{"compound": "Ti2FeCo", "space_group": "P4/mmm, tetragonal", "method": "r²SCAN", "remark": "doubtful: it includes the strain energy of another functional's geometry", "mixing energy relative to TiFe and TiCo in the Pm-3m structure [meV atom⁻¹]": -3.098}